Calculated properties

orthorhombic La3 Rh1 Sn1 [Pnma]; r2SCAN; magnetic moment per atom 0.00 μB/atom
monoclinic Bi1 S6 Te2 [C2/m]; vdW-DF-cx; magnetic moment per atom 0.00 μB/atom
rhombohedral Pb1 Se2 Sn1 [R3̄m]; r2SCAN+rVV10; magnetic moment per atom 0.00 μB/atom
orthorhombic As5 Ca1 Th4 [Immm]; r2SCAN; magnetic moment per atom 0.00 μB/atom